Calculated properties

epsilon-ZrH2 (I4/mmm) by PBEsol → elastic Debye temperature 398.3 K